Within DFT (PBEsol), N at the S position (N_{S}) (next to 1 Ga and 3 Rh) in Rh5GaS8 (F222, #22) (1-in-16 replacement) is found to have a substitution energy of 2.3 eV.
Within DFT (r2SCAN), Pd at the Ge position (Pd_{Ge}) in half-Heusler TiPtGe (1-in-8 replacement) is found to have a substitution energy of 2.6 eV.
In at the Pd position (In_{Pd}) in CaPdAl6 (P4/mmm, #123) (1-in-4 replacement) was studied in rMS-RPBEl (remark: doubtful: it includes the strain energy of another functional's geometry), where its substitution energy equals 3.0 eV.
Within DFT (PBEsol), Ga at the In position (Ga_{In}) (next to 1 As and 3 Sb) in In3AlAs2Sb2 (R3m, #160) (1-in-12 replacement) is found to have a substitution energy of -0.3 eV.
Within DFT (PBEsol), P at the O position (P_{O}) (next to 2 Cu and 1 V) in MgCu2V2O8 (C2/m, #12) (1-in-16 replacement) (remark: not the ground state) is found to have a substitution energy of 3.4 eV.
Within DFT (r2SCAN), Hg at the Zn position (Hg_{Zn}) (site 2 of 2) in ordered Cd0.4Zn0.6S (C2, #5) (1-in-9 replacement) is found to have a substitution energy of 1.6 eV.
Pb at the Y position (Pb_{Y}) in ThSi2-type yttrium disilicide (1-in-10 replacement) was studied in WC (remark: doubtful: it includes the strain energy of another functional's geometry), where its substitution energy equals 3.7 eV.
P at the C position (P_{C}) in Ge3SiC (C2/m, #12) (1-in-6 replacement) was studied in SOGGA11 (remark: doubtful: it includes the strain energy of another functional's geometry), where its substitution energy equals -2.0 eV.
Te at the P position (Te_{P}) (site 3 of 4) in In5AlP4As2 (Pm, #6) (1-in-16 replacement) was studied in r2SCAN+D3(BJ)+SOC (remark: doubtful: it includes the strain energy of another functional's geometry), where its substitution energy equals 0.9 eV.
Zr at the Ti position (Zr_{Ti}) in TiRhCo4 (F-43m, #216) (1-in-4 replacement) was studied in DFT (PBEsol), where its substitution energy equals -0.2 eV.
Within DFT (PBEsol), Ga substituting for Sn in RhSn2 (I4/mcm) (1 in 16) is found to have a substitution energy of 0.1 eV.
Within DFT (r2SCAN), Hg at the Cu position (Hg_{Cu}) in BaCu2GeSe4 (P3_121, #152) (1-in-6 replacement) is found to have a substitution energy of 1.0 eV.
Within WC, Cu at the Zn position (Cu_{Zn}) in SrPt2ZnIn (I-4m2, #119) (1-in-5 replacement) (remark: doubtful: it includes the strain energy of another functional's geometry) is found to have a substitution energy of 0.6 eV.
Sr at the Lu position (Sr_{Lu}) in fergusonite lutetium niobate (1-in-4 replacement) was studied in hybrid DFT (HSE06) (remark: doubtful: it includes the strain energy of another functional's geometry), where its substitution energy equals 5.3 eV.
Within PET-MAD-S 1.6 (machine-learned potential), Ge substituting for Ga in AuAg4Ga (Amm2) (1 in 6) is found to have a substitution energy of 0.5 eV.
Cu substituting for Hg in Cd2HgZnS4 (Pm) (1 in 4) was studied in SevenNet-l3i5 (machine-learned potential), where its substitution energy equals 0.1 eV.
Within r2SCAN+SOC, Bi at the Te position (Bi_{Te}) in rock salt tin telluride (Fm-3m, #225) (1-in-16 replacement) (remark: doubtful: it includes the strain energy of another functional's geometry) is found to have a substitution energy of 1.1 eV.
Potassium at the rubidium position in cubic rubidium hexaiodopalladate(IV) (sublattice concentration 1/8) was studied in DFT (PBEsol), where its substitution energy equals 0.2 eV.
Within DFT (PBEsol), In at the Pd position (In_{Pd}) in K2PdF3Cl (Amm2, #38) (1-in-4 replacement) is found to have a substitution energy of -1.9 eV.
Within DFT (PBEsol), S at the O position (S_{O}) (site 1 of 9) in titanium monoxide (TiO) (Pm, #6) (1-in-18 replacement) is found to have a substitution energy of 4.6 eV.
Al at the Cd position (Al_{Cd}) (site 2 of 2) in ordered Cd0.75Hg0.25Te (I-42m, #121) (1-in-15 replacement) was studied in PET-OMat-S+D3(BJ) (machine-learned potential), where its substitution energy equals 0.0 eV.
Within DFT (r2SCAN), Zr at the La position (Zr_{La}) in MgLaSn (P-62m, #189) (1-in-9 replacement) is found to have a substitution energy of 1.5 eV.
Nb at the Zr position (Nb_{Zr}) (8-fold site) in Zr5MnSb3 (P6_3/mcm, #193) (1-in-20 replacement) was studied in MACE-MPA-0 (machine-learned potential), where its substitution energy equals 0.8 eV.
Within hybrid DFT (HSE06), Mo at the Nb position (Mo_{Nb}) in WC-type niobium nitride (1-in-18 replacement) is found to have a substitution energy of 1.6 eV.
Within r2SCAN+rVV10, Fe at the Ge position (Fe_{Ge}) in Bi2Ge3O9 (P6_3/m, #176) (1-in-6 replacement) is found to have a substitution energy of 2.3 eV.
O at the B position (O_{B}) in SrRh2B2 (Fddd, #70) (1-in-12 replacement) was studied in hybrid DFT (HSE06), where its substitution energy equals 0.1 eV.
Within PET-OMat-S (machine-learned potential), Cd substituting for Cu in Cu2ZnI4 (I-42m) (1 in 10) is found to have a substitution energy of 0.2 eV.
Ge at the Bi position (Ge_{Bi}) (site 3 of 4) in bismuth monobromide (BiBr) (P-1, #2) (1-in-16 replacement) was studied in DFT-LDA (remark: doubtful: it includes the strain energy of another functional's geometry), where its substitution energy equals 1.2 eV.
Ge at the Ta position (Ge_{Ta}) in β-lithium orthotantalate (1-in-4 replacement) was studied in DFT (r2SCAN), where its substitution energy equals 7.1 eV.
Se at the P position (Se_{P}) (site 5 of 7) in Ga2Al5P7 (R3m, #160) (1-in-21 replacement) was studied in DFT (r2SCAN) (remark: doubtful), where its substitution energy equals 0.8 eV.
Al at the vanadium position (Al_{V}) (6-fold site) in Mo2V2STe7 (P3m1, #156) (1-in-6 replacement) was studied in r2SCAN+rVV10 (remark: doubtful: it includes the strain energy of another functional's geometry), where its substitution energy equals 1.8 eV.
Within PET-OMat-S (machine-learned potential), Te substituting for S (next to 1 Hg and 3 Zn) in HgZnSSe (Cm) (1 in 9) is found to have a substitution energy of 0.2 eV.